Calculated properties

Within r2SCAN ΔSCF on r2SCAN+rVV10 geometries, a Si atom (bonded to 3 Cl and Si) of intact adsorbed Si2Cl6 on p(2×2) asymmetric-dimer reconstruction of clean Si(100) (surface coverage 0.85 nm⁻²) (remark: not checked against measurements; at best metastable, as a reacted form is lower) is found to have a Si 2p3/2 chemical shift in the initial-state approximation, referenced to silicon bonded to 3 Cl and one Si in the free Si2Cl6 molecule of -0.43 eV.

Trichloro(propyl)silane adsorbed on a-Al2O3 with a surface OH coverage of 7.2 per nm² (1.11 nm² surface unit cell) was studied in rev-vdW-DF2//r2SCAN+rVV10 (remark: not checked against measurements; includes a surface proton's move; one patch of a glass that a learned potential made; the slab has a lower form), where its molecular ΔE_ads (negative for binding) equals -0.70 eV.

V(O)–V(Hf) in monoclinic HfO2 (space group P21/c) (ground-state structure at each charge state q) was studied in DFT (r2SCAN) (remark: not checked against measurements), where its relaxation volume of the defect with charge -2, electron chemical potential at the VBM equals 5.0 Å^3, its relaxation volume in charge state -2 with the Fermi level at the conduction band minimum equals 3.3 Å^3, its change in formation energy per unit tensile biaxial strain in the (001) plane for charge state -2 with the Fermi level at the valence band maximum equals -114 meV/% and its strain coefficient of the formation energy for uniaxial stress along [100], tension positive, charge state q = -2, E_F = VBM equals -99 meV/%.

Within a collision-limit estimate on r2SCAN-D4//PBE0-D3(BJ), the gas-phase reaction Ni(CO)3(PF3) → Ni(CO)3 + PF3 (remark: not checked against measurements) is found to have a log10 of an upper bound on the high-pressure rate constant in s⁻¹ at 200 °C of 4.3, a log10 of an upper bound on the high-pressure rate constant in s⁻¹ at 300 °C of 6.8 and a log10 of an upper bound on the high-pressure rate constant in s⁻¹ at 400 °C of 8.5.

An O atom (bonded to 1 In, 2 Ga and 1 Zn at 1.90 to 2.37 Å) in amorphous InGaZnO4 of low density (5.24 g/cm³) (defect-free, quenched sample 1) was studied in LAK on r2SCAN geometries (remark: such values missed their lab check; a learned potential made the glass), where its ¹⁷O QCC (C_Q) equals 3.51 MHz.

Within HSE06 on r2SCAN geometries, an In atom (with a share of the trapped electrons; neighbours O at 2.13, 2.20, 2.21 and 2.40 Å; nearest metal Ga at 2.66 Å; 1.93 Å from the defect) at an O vacancy (charge 0; the missing O was bonded to 1 In and 2 Ga; nearest metals Ga at 1.4 Å, In at 1.9 Å, Ga at 2.0 Å, In at 3.5 Å and In at 3.6 Å) in amorphous phase of In-Ga-Zn-O with 4:1:1 cation stoichiometry (remark: such values missed their lab check, which had only other elements; a learned potential made the glass) is found to have a ¹¹⁵In quadrupole coupling C_Q (eQV_zz/h) of -189 MHz and a quadrupolar asymmetry of 0.65.

Within r2SCAN ΔSCF on r2SCAN+rVV10 geometries, a surface Ti atom (bonded to 5 N, and to C of the adsorbate; 0.1 Å below the adsorbate-free surface's top heavy atom) beside intact adsorbed AlEt3 on bare TiN(100) (coverage 0.86 per nm²) (remark: its lab check passed, but had no case like this) is found to have a Ti 2p3/2 binding energy shift relative to the substrate peak of 0.05 eV, a Ti 2p3/2 XPS shift due to initial-state effects, measured from the substrate's own peak of 0.12 eV and a screening component of the substrate-referenced titanium 2p3/2 binding-energy shift of -0.07 eV.

The reaction InMe3 → InMe2* + Me* (dissociative adsorption) on bare Mo(110) facet (surface cell area 1.12 nm²) was studied in r2SCAN+rVV10 (remark: this method missed its lab check on barriers; no saddle was found), where its activation energy from the start of the reaction path equals 0.00 eV.

gaseous NiF(acac) (name: (acetylacetonato)fluoronickel) was studied in r2SCAN-D4//ωB97X-D3(BJ) (remark: not checked against measurements; a ground state's spin is unsure), where its adiabatic ionization energy equals 8.73 eV.

Within ωB97M-V/SMD//B3LYP-D4 with no outer waters, aqueous [Au(C2H3O2)(H2O)] (linear, singlet, ligand bound by 1 carboxyl O; ligand, in any protonation state: acetate) is found to have an Au IAO atomic charge of 0.54 e, an intrinsic atomic orbital charge on the acetate ligand of -0.72 e, a q_IAO(H2O ligand) of 0.18 e and an IAO charge on the most positive H of 0.453 e.

Within PBEsol (partly with r2SCAN force constants) + T-matrix and Boltzmann transport, the Si(i) defect in BN (space group F-43m) (electrically neutral) (remark: the same calculation in r2SCAN missed its lab check; from a small supercell, whose images affect the defect strongly) is found to have a κ_lat(300 K) at a defect concentration of 1×10¹⁷ cm⁻³ of 863 W/m-K, a 300 K lattice thermal conductivity at a defect density of 1E18 cm-3 of 821 W/m-K, a phononic thermal conductivity at 300 K with 1 × 10¹⁹ defects per cubic centimetre of 597 W/m-K and a lattice thermal conductivity at 300 K for a defect concentration of 1 × 10²⁰ cm⁻³ of 231 W/m-K.

gaseous TiCl4(NMe3) (name: tetrachloro(trimethylamine)titanium) was studied in ωB97X-D3(BJ), where its zero-point vibrational energy (ZPVE) equals 3.565 eV.

Within rev-vdW-DF2, *SiFCH3 → *SiCH3 + *F on t-MoSi2(112) (tetragonal phase, Si-terminated) is found to have a d_TS(Si-F), breaking bond of 1.86 angstrom, an abs(ν_imag) at the TS, rigid slab of 161 cm-1, a net atomic Bader charges summed over the adsorbate in the transition state of -0.25 e and a ZPE correction to the forward barrier of -0.03 eV.

Tc on Si's site in α-quartz SiO2 (space group P3221) (charge +2, spin 1/2, about C2 symmetry, nucleus: Tc with 4 O at 1.74 to 1.75 Å, part of the defect and with the most spin) was studied in r2SCAN on HSE06 geometries (remark: transition-metal guests' couplings missed their lab check; the orbital term is left out, and may be large), where its axial ⁹⁹Tc hyperfine coupling b (A∥ = a + 2b) equals 103 MHz.

Within HSE06 on r2SCAN geometries, a Zn atom (bonded to 5 O; 2.75 Å from the defect) at an O vacancy holding one H (charge +1; as H on metal; the missing O was bonded to 3 In and 1 Zn; nearest metals Zn at 1.9 Å, In at 2.2 Å, In at 2.6 Å, In at 2.7 Å and Zn at 2.7 Å) in In-Zn-O in the amorphous phase (In:Zn at. ratio 1:1) (remark: such values missed their lab check; a learned potential made the glass) is found to have a C_Q (e²qQ/h) of ⁶⁷Zn of -16.6 MHz.

Within r2SCAN + Boltzmann transport with a constant mean free path, CaHg3 (space group P63/mmc) (DFT-r2SCAN optimised crystal structure) (remark: this method missed its lab check; a component's sign depends on the scattering that is assumed) is found to have an initial slope dρ_H/dB of the ordinary Hall resistivity for B ∥ a at 295 K (negative if electron-like) of -2.67 ×10⁻¹⁰ m³/C, a 295 K low-field ordinary Hall coefficient (B along c, electrons negative, holes positive) of 0.496 ×10⁻¹⁰ m³/C and an ordinary R_H at 295 K (low-field limit, directional average, negative if electron-like) of -1.62 ×10⁻¹⁰ m³/C.

A surface Ti atom (bonded to 4 O, and to O of the adsorbate; 1.5 Å below the adsorbate-free surface's top heavy atom) beside the adsorbed product of the step OH* + CF3COOH → O2CCF3* + H2O on hydroxylated anatase TiO2(001) slab with 4.7 terminally bound OH per nm² of surface (surface coverage 0.78 nm⁻²) was studied in r2SCAN ΔSCF on r2SCAN+rVV10 geometries (remark: its lab check passed, but had no case like this; the real surface's full reconstruction is left out; its calibration, in a metal, may not carry over; the product may have lower forms; less sure for a transition metal in a compound), where its E_B(Ti 2p3/2) (adsorbate-free surface E_vac = 0, calibrated to one experimental line) equals 463.43 eV.

the aqueous cleavage of the Si-O bond of Si(CH=CH2)(OH)2-OSiH3 (a cluster model of a low-k film or a silane's monolayer) by F⁻ (3 further explicit waters, etchant at 1 mol/L, associative path) was studied in DLPNO-CCSD(T)/CBS//B3LYP-D4 plus ωB97M-V/SMD solvation (remark: this method missed its lab check), where its largest free energy barrier at 25 °C measured from the reactants or any preceding minimum equals 63.5 kJ mol⁻¹ and its log10 of the Eyring rate constant per bond (s⁻¹) at 25 °C and 1 M etchant equals 1.7.

gaseous AlH3(PMe3)⁻ (doublet, in loosely held pieces, anion of: trihydrido(trimethylphosphine)aluminium) was studied in ωB97X-D3(BJ) (remark: the ion is at best metastable), where its zero-point vibrational energy (ZPVE) equals 3.575 eV.

Within r2SCAN-D4//ωB97X-D3(BJ), gaseous Ru(Me-amd) (name: (N,N'-dimethylacetamidinato)ruthenium) (remark: a ground state's spin is unsure) is found to have a doublet-state electronic energy with respect to the quartet state of 0.03 eV.

Within ωB97M-V//PBE0-D3(BJ), the gas-phase reaction NCCHO → HCN + CO (remark: this method missed its lab check on main-group barriers) is found to have an activation enthalpy at 298 K (one step) of 267.2 kJ mol⁻¹.

Within ωB97M-V//ωB97X-D3(BJ), the gas-phase dissociative ionization e⁻ + Mo(NtBu)2Cl2 → Mo(NtBu)Cl2⁺ + NtBu + 2 e⁻ (remark: not checked against measurements; the double hybrid and the other functionals disagree) is found to have a minimum energy thermochemically required for the reaction at 0 K of 12.16 eV.

An In atom (neighbours O at 2.06, 2.23, 2.23, 2.25, 2.26 and 2.38 Å; nearest metal Zn at 3.00 Å; 2.68 Å from the defect) at interstitial H (charge 0; as H on metal; nearest metals Zn at 1.7 Å, Zn at 1.8 Å, In at 2.3 Å, In at 2.7 Å and Zn at 3.5 Å) in In-Zn-O in the amorphous phase (In:Zn at. ratio 1:2) was studied in LAK on r2SCAN geometries (remark: a learned potential made the glass; this form is never the stable one in HSE06), where its spin-up minus spin-down s-electron count in the atomic PAW sphere equals -0.002 electrons, its α minus β p-electron population in the atom's PAW sphere equals -0.002 electrons and its on-site d spin population (PAW sphere) equals -0.001 electrons.

Within rev-vdW-DF2, the reaction Ru(dmbd)(CO)3* + O* → Ru(CH3C(CH)C(CH2)CH3)(CO)3* + OH* on Ru(10-15) (dmbd: 2,3-dimethylbutadiene) (remark: this method puts whole depositions too far uphill) is found to have a ΔE_rxn (species adsorbed separately) of -1.06 eV.

Within hybrid DFT (HSE06), monoclinic (P21/c) HfO2 in which Si takes 12.5% of the metal sites by successively filling neighbouring metal planes normal to the a axis of the polar structure (fully relaxed Hf28Si4O64 supercell) is found to have an average clamped static dielectric constant of 17.5, an ε_min^S (static, smallest principal value) of 14.3, a middle principal static relative permittivity at fixed strain of 18.7 and a greatest principal value of the static relative permittivity tensor at zero strain change of 19.5.

Within HSE06 on r2SCAN geometries, a Zn atom (bonded to 4 O; 3.92 Å from the defect) at interstitial H (charge +1; as a hydroxyl; nearest metals Ga at 2.4 Å, In at 2.4 Å, In at 2.7 Å, Zn at 2.8 Å and Zn at 3.0 Å) in amorphous In-Ga-Zn oxide (In:Ga:Zn = 2:1:2) (remark: such values missed their lab check; a learned potential made the glass) is found to have a C_Q (e²qQ/h) of ⁶⁷Zn of 30.7 MHz.

the first intermediate in the cleavage of the Ge–O bond of the GeO2 cluster model Ge(OH)F2-OGe(OH)3 by OH⁻ in water (3 further explicit waters, etchant at 1 mol/L, associative path; at this point: adduct) was studied in ωB97M-V/SMD//B3LYP-D4, where its bond order (Wiberg) of the Ge–O linkage to the departing fragment equals 0.69, its IAO partial charge of the central Ge equals 1.76 e and its IAO partial charge of the leaving oxygen atom equals -0.95 e.

A surface Zr atom (bonded to 6 O, and to O of the adsorbate; 1.6 Å below the adsorbate-free surface's top heavy atom; one of 2 alike) beside intact adsorbed acetylacetone (enol) on surface-hydroxylated m-ZrO2(-111) (4.5 OH_br/nm²) (surface coverage 0.75 nm⁻²) was studied in r2SCAN ΔSCF on r2SCAN+rVV10 geometries (remark: its lab check passed, but had no case like this; its calibration, in a metal, may not carry over; at best metastable, as a reacted form is lower; a bond of the surface opens; less sure for a transition metal in a compound), where its E_B(Zr 3d5/2) (adsorbate-free surface E_vac = 0, calibrated to one experimental line) equals 185.87 eV.

a free-standing (001) slab of polar orthorhombic (Pca21) ZrO2 with 6 cation layers (polar c axis, 1×2 cell, 2 OH⁻ on the P+ face, 2 H⁺ on the P− face and 1 Ge_Zr per 53 Å², Ge in the P+ surface cation layer) was studied in PBEsol on r2SCAN+rVV10 geometries (remark: the same calculation in r2SCAN+rVV10 missed its lab check), where its segregation energy from the film's middle (negative if favorable) equals -1.048 eV per Ge.

An O atom (bonded to 4 Zn at 1.92 to 2.00 Å) in amorphous In-Ga-Zn oxide (In:Ga:Zn = 2:1:3) (defect-free, quenched sample 2) was studied in r2SCAN with semicore states (remark: such values missed their lab check; a learned potential made the glass), where its ¹⁷O QCC (C_Q) equals 2.11 MHz.

Within hybrid DFT (HSE06), an interstitial O2 molecule in amorphous In-Ga-Zn oxide (In:Ga:Zn = 3:2:1) (mean over sites beside voids) (remark: a learned potential made the glass; not checked against measurements, and a related check on crystals missed) is found to have an E_c − ε(2-/0) of 0.45 eV, an E_c − ε(1-/0) of 0.59 eV and an E_c − ε(2-/1-) of 0.34 eV.

Within DLPNO-CCSD(T)/CBS//B3LYP-D4 plus ωB97M-V/SMD solvation, H3O⁺-promoted acid hydrolysis of the Si-Cl bond of the halogen-etched Si model cluster Si(SiH3)3-Cl in water (with 3 extra explicit water molecules and 1 M etchant, via an associative route) (remark: this method missed its lab check; in ωB97M-V/SMD it lies below a neighboring minimum, so is no barrier from that side; probably too high, as the hydronium must stay beside the bond) is found to have a Gibbs free energy change at 25 °C from the separated reactants to transition state 1 (Si-O bond-forming step) of 66.6 kJ mol⁻¹.